compound & symmetry & case & theory & lowest stable charge [e] \\
\hline
TiZrPb₂O₆ & R3m & Nb incorporated on the Pb sublattice, 3a site, CN = 9 (O), d_avg = 2.77 Å & r2SCAN with HSE06 band edges & -1 \\